Calculated properties

Within r²SCAN+rVV10, the reaction Sr* + 2 F* + 2 pyridine(g) → Sr vacancy + SrF2(py)2(g) (py = pyridine) at a top Sr atom (originally bonded to 7 F) on (111) SrF2 (1.29 nm² slab cell) (remark: not checked against measurements) is found to have an overall reaction energy per atom removed of 4.98 eV.

Within transition-state theory on RPBE, a single W adatom on Al(111) (remark: the same calculation in r2SCAN+rVV10 missed its lab check on barriers; functionals disagree on its spin; the prefactor is assumed, and may be tenfold off; only a scale, as the barrier is under 3 kT) is found to have an exchange rate per path with a surface atom at 100 °C of 4.7e+11 s⁻¹, an exchange rate per path with a surface atom at 250 °C of 1.5e+12 s⁻¹ and an exchange rate per path with a surface atom at 400 °C of 3e+12 s⁻¹.

Within DLPNO-CCSD(T)/CBS//B3LYP-D4 plus ωB97M-V/SMD solvation, Si-Si scission by HF2⁻(aq) (Si model cluster: SiH(SiH3)2-SiH3) (1 explicit waters added, 1 mol/L etchant, associative (A) path, not the lowest-lying path found) (remark: this method missed its lab check; with so few waters the barrier may be far off) is found to have an effective activation Gibbs energy at 25 °C (maximum rise above the lowest preceding minimum, reactants included) of 134.6 kJ/mol.

Within r²SCAN on HSE06 geometries, a substitutional Ca impurity at the Hf site next to an interstitial H atom in monoclinic hafnium dioxide (charge 0, spin 1/2, about C1 symmetry, nucleus: Ca with 1 H at 2.18 Å and 7 O at 2.21 to 2.48 Å, part of the defect, 2.48 Å from the atom with the most spin) (remark: this charge is never the stable one) is found to have a ∫(ρ↑ − ρ↓) dV over the atom's Voronoi cell of 0.006 electrons.

A substitutional vanadium impurity at the Si site next to the C vacancy in 4H-carborundum (P6_3mc) (4H polytype, charge +1, spin 1, on the hexagonal site of C and the hexagonal site of Si, about C3v symmetry, nucleus: Si with 4 C at 1.88 to 1.91 Å, 5.23 Å from the atom with the most spin, mean of 6 alike) was studied in r²SCAN on HSE06 geometries, where its ∫(ρ↑ − ρ↓) dV over the atom's Voronoi cell equals 0.005 electrons.

Within HSE, chromium-doped wurtzite GaN (4.17% of cation sites) (zero stress, one Ga46Cr2N48 special quasirandom structure (SQS)) (remark: not checked against measurements) is found to have an a-axis lattice parameter of 3.191 Å and a c of 5.168 Å.

Mo on W's site in free-standing monolayer WS2 (2H) under 2% biaxial tension was studied in rev-vdW-DF2 (remark: a lower bound, as the guest's own compounds aren't counted; not checked against measurements), where its formation energy of the neutral defect, W-rich, relative to body-centred cubic Mo equals -0.21 eV and its formation energy of the neutral defect, S-rich, relative to body-centred cubic Mo equals -2.66 eV.

Within RPBE ΔSCF on r²SCAN+rVV10 geometries, an N atom (bonded to H and 2 C, and to Mo of the surface) of intact adsorbed HNEtMe on pristine molybdenum (110) substrate (adsorbate coverage of 0.89 per nm²) (remark: not checked against measurements) is found to have a core-level N 1s binding-energy shift (relative to N bonded to H and 2 C in gaseous HNEtMe, after adding the adsorbate-free surface's work function) of -0.26 eV.

A periodically ordered alloy containing 1 Cr_Ru per 16 Ru lattice sites in ruthenium metal (P6_3/mmc) (neutral Ru15Cr supercell, space group P-6m2, uniaxial tension along [0001], all other stress components relaxed) was studied in r²SCAN, where its μ_tot (per 16-atom cell, 0% tensile strain) equals 0.44 μ_B, its μ_tot (per 16-atom cell, 1% tensile strain) equals 0.42 μ_B, its μ_tot (per 16-atom cell, 2.5% tensile strain) equals 0.39 μ_B, its μ_tot (per 16-atom cell, 5% tensile strain) equals 0.35 μ_B, its μ_tot (per 16-atom cell, 7.5% tensile strain) equals 0.37 μ_B and its μ_tot (per 16-atom cell, 10% tensile strain) equals 0.37 μ_B.

Within r²SCAN, a substitutional Mn impurity at the N site in Ti2CN (I4_1/amd) (chemically ordered alloy) is found to have a q_Bader(Mn) of -0.38 e, a local magnetic moment on Mn of 1.35 μ_B, a relaxation volume of 11.7 Å³, a minimum Mn-Ti distance of 2.10 Å, a minimum Mn-C distance of 2.18 Å and a minimum Mn-N distance of 2.22 Å.

Within HSE06 on r²SCAN geometries, a Zn atom (bonded to 4 O at 1.89 to 2.03 Å) in amorphous oxide of Ga and Zn in the atomic ratio 1:5 (no defects, quench #3) (remark: such values missed their lab check; a learned potential made the glass; the sign means little, as η is near 1) is found to have a ⁶⁷Zn quadrupole coupling C_Q (eQV_zz/h) of 15.7 MHz.

Within r²SCAN, a substitutional Al impurity at the Si site next to a substitutional Mg impurity at the Si site in alpha-quartz silicon dioxide (P3_221) (most stable geometry for each charge state) (remark: the pair may not be bound; not checked against measurements) is found to have a relaxation volume at charge -2, Fermi level at the top of the valence band of 22.8 Å³ and a relaxation volume of the defect with charge -2, electron chemical potential at the CBM of -7.1 Å³.

Within HISS, interstitial H near the interface of HfO2 on Ge(001) (0.1 Å into the Ge from interface 2, the lower (001) face of Ge against HfO2, bonded to 1 O at charge +1, bonded to 1 O at charge -1) (remark: one site in one model; shallow levels aren't counted; includes a wider rearrangement of the stack; its depth differs with its charge) is found to have a thermodynamically stable charge state across the entire band gap of Ge of 1 e.

Within HSE06+D3(BJ), a Mo vacancy near the interface of amorphous SiO2 on monolayer MoS2 (3.1 Å inside the 1L-MoS2 from interface 1, site with 6 bonds to S) (remark: one site in one model; one charge is only metastable; includes a wider rearrangement of the stack; the carrier is trapped on other atoms nearby; not converged with the cell's size; a broken-symmetry spin state; this method missed its lab check) is found to have an E(-2/-3) − E_v, 1L-MoS2 of 2.45 eV, an E_C − ε(-2/-3) for monolayer MoS2 of -0.33 eV, a trap energy E_T − E_V for the -2/-3 transition, with respect to the a-SiO2 valence band of 5.14 eV and an E_c − E(-2/-3), amorphous SiO2 of 2.33 eV.

substitutionally Ce-doped MgZnO2 (Pmc21, 6.25% of Zn sites, 1.3×10²¹ cm⁻³) (ordered alloy, periodic dopants in charge state q = 0, undoped lattice parameters from r2SCAN, w/o SOC) was studied in TASK on r²SCAN geometries (remark: not checked against measurements), where its percentage contribution of cerium to the conduction band minimum (CBM) equals 5.3 % and its CB edge exchange splitting (minority spin minus majority spin) equals 0.035 eV.

A substitutional Ag impurity at the Sc site in cubic scandium(III) oxide (substitutional 8a site bonded to 6 O, mean bond length at the site 2.12 Å, atoms exchanged with the pure elemental phases) was studied in rev-vdW-DF2 with HSE06 band edges (remark: not checked against measurements), where its formation energy ΔE_f with the Fermi level at the center of the bandgap equals 8.95 eV and its thermodynamically stable charge state at E_F = E_VBM + E_g/2 equals -2 e.

Within DD-PBE0 on HSE06 geometries, substitutional Be next to substitutional Be in diamond (carbon) (charge +1, spin 1/2, about Cs symmetry, nucleus: C with 4 C at 1.54 Å, 2.45 Å from the atom with the most spin, mean of 2 alike) is found to have an isotropic ¹³C hyperfine coupling constant of 13.1 MHz, a b(¹³C) (where A∥ = a + 2b) of 4.33 MHz and a ∫(ρ↑ − ρ↓) dV over the atom's Voronoi cell of 0.029 electrons.

an interface-adjacent O vacancy for o-Hf0.5Zr0.5O2(100) on a-Al2O3 (at a depth of 3.9 Å in amorphous Al2O3 from interface 2, 3-fold coordinated by Al) was studied in r²SCAN (remark: one site in one model; a nearby site is lower; a lower state of another sort isn't counted; includes a wider rearrangement of the stack; not converged with the cell's size; a lower structure may be missing; the same calculation in HSE06 missed its lab check), where its (+2/0) charge transition level above the VBM of orthorhombic Hf0.5Zr0.5O2 equals 3.40 eV.

A substitutional Rh impurity at the In site in wurtzite indium(III) nitride was studied in DD-RSH-CAM + a hydrogenic model with r²SCAN's band mass (remark: an unsure finite-size correction; less sure for a partly filled d or f shell; this method missed its lab check), where its charge-state transition level (+/2+) referenced to the VBM equals 0.66 eV, its charge-state transition level (+/2+) under the CBM equals 0.02 eV, its charge-state transition level (0/+) referenced to the VBM equals 0.68 eV and its charge-state transition level (0/+) under the CBM equals 0.00 eV.

Within r²SCAN+rVV10, the etch step (*Ge)2(*GeH)Ge(OH) + HF(g) → (*Ge)2GeF(OH) + *GeH2 (HF breaking the Ge-Ge dimer bond) on (OH + H)/Ge(100)-(2×1) (one pair on each dimer, every OH on the same side of the row) (at the Ge (initially O 1.80 Å, Ge 2.44/2.45/2.51 Å) where the 2.51 Å bond breaks, 1.28 nm² cell area) is found to have a change in surface-normal dipole per cell at the TS vs. the pre-reaction surface (outward positive) of -0.10 e Å, a q_Hirshfeld(reacting F, TS) of -0.16 e, a q_Hirshfeld(reacting H, TS) of 0.08 e and a change in surface-normal dipole per cell with products adsorbed vs. the pre-reaction surface (outward positive) of -0.06 e Å.

Interstitial V in TaN (P-6m2) was studied in optB86b-vdW on r²SCAN geometries (remark: not checked against measurements), where its heat of solution of V from bulk vanadium equals 9.28 eV.

Within r²SCAN ΔSCF on r²SCAN+rVV10 geometries, an F atom (in ClF, which has no bond to the surface; bonded to Cl) of reacted ClF3 (split into ClF2 (on La) and F (on La)) on hydroxylated hexagonal La2O3(0001) (10.0 OH/nm²) (adsorbate coverage of 0.83 per nm²) (remark: its lab check passed, but had no case like this; one of several forms of this termination; the surface is metastable, as it has a lower form; other products may be lower; a little less sure, as it converged slowly) is found to have a F 1s BE (vs. E_vac of the adsorbate-free surface, one-point calibration to experiment) of 688.62 eV.

Within RPBE, diffusion of the pair of substitutional Mo and a vacancy on Al sites along the Σ5 (210)[001] symmetric tilt grain boundary in L12 Al3Sc (remark: not checked against measurements) is found to have an E_segr vs the same defect in bulk Al3Sc (<0 = bound) of -1.17 eV.

Within r²SCAN+rVV10, Y-doped m-HfO2 (P21/c), 12.5 cat% Y, with 3.12% compensating O vacancies (on a (001) polar-phase template at +2% epitaxial strain, in its own energetically favored orientation, one Hf28Y4O62 quasirandom configuration) (remark: not checked against measurements) is found to have a total energy relative to the ferroelectric orthorhombic (Pca2_1) film of -50.5 meV per formula unit.